Computed values

Mg3CuAl3Si2 (space group P-62m) by PBEsol, quasi-harmonic to first order => mean linear thermal expansivity at room temperature calculated with the PBEsol functional 15.9 ppm/K, mean linear CTE (300–1000 K, PBEsol) 17.2 ppm/K, mode-averaged Grüneisen parameter at room temperature calculated with the PBEsol functional 1.65
Nb4 Re1 Ru3 (space group No. 229) by DFT-r2SCAN => volume 15.9 Å^3/atom
La3 Si2 (space group No. 65) by DFT-r2SCAN => volume 28.9 Å^3/atom
Ba1 I3 K1 (space group No. 161) by r²SCAN+rVV10 => ΔEf -1.86 eV/atom
Ca1 Ga1 N3 Si1 (space group No. 9) by an optimally tuned hybrid (PBE-based, with a spin-orbit correction) => calculated lowest direct band gap minus fundamental band gap from the optimally tuned hybrid 0.12 eV
Ca1 Cu1 La5 Pt1 (space group No. 38) by DFT-r2SCAN => density 6.38 g/cm³, energy of cohesion 4.26 eV/atom
Be13 Zr1 (space group No. 226) by DFT-r2SCAN => width of the energy window where the principal components of Re ε differ in sign 0.00 eV, chroma 3, L* value 75, CIE a* -2, yellowness (b*) -1, minimum plasma energy over polarizations 4.28 eV
Cd2 I1 P2 Sb1 (space group No. 15) by DFT-r2SCAN => high-frequency dielectric constant ε∞ 9.45
AlRh(BO3)2 (space group R-3), temperature: 300, grain: 20, mass of: Al, mass: 103.0 by Boltzmann equation in r²SCAN, with Al's mass set to 103 => κl,avg (300 K, BTE, r2SCAN, mass of one element modified) 34.99 W/(m K), maximum directional κL at room temperature from the r2SCAN phonon Boltzmann transport equation with one element's mass modified 36.78 W/(m K), κ_lat along the lowest-conductivity axis (T = 300 K, BTE, r²SCAN, mass of one atomic species changed) 31.42 W/(m K), ratio of κph along the most conductive direction to that along the least conductive at room temperature with one element assigned a different mass (Boltzmann transport, r²SCAN meta-GGA) 1.17, κ_lat (avg., isotopically pure, 300 K, r2SCAN-BTE, mass of one element modified) 35.23 W/(m K), r²SCAN BTE mode-averaged phonon linewidth normalized by frequency at room temperature with mass substitution on one element 0.7 %
C1 I1 La1 (space group No. 12) by r²SCAN+rVV10, from the Fermi surface => ⟨ωp⟩ 2.43 eV
K2LiVO4 (space group I-4) by DFT-r2SCAN (remark: without LO-TO splitting) => ω_max(Γ) 847 cm^-1
beta2-Na₂ThF₆ by DFT-HSE06 => calculated VBM–CBM gap 9.12 eV
Br1 N1 Ta1 (space group No. 59), compare: mixture by DFT (LDA) => V_LDA 18.27 Å^3/atom, energy of formation ΔEf (DFT-LDA) -1.194 eV/atom
ScNiP (space group F-43m), temperature: 300 by Boltzmann equation in PET-MAD, on a structure that the potential relaxed and DFT didn't => relative coherence contribution to the lattice thermal conductivity at room temperature (BTE, machine-learned potential) 2 %, four-phonon scattering fraction for heat-carrying phonons at room temperature (BTE, MLIP) 7 %, cutoff MFP giving half of the total lattice thermal conductivity at room temperature by the BTE with a machine-learned force field 21.7 nm
CaPdZn4 (space group P-6m2) by DFT-PBEsol => density 6.71 g/cm³, Fermi-level density of states 0.45 per eV per atom
Ir1 Li1 O8 S2 (space group No. 12) by DFT-r2SCAN => calculated VBM–CBM gap 2.17 eV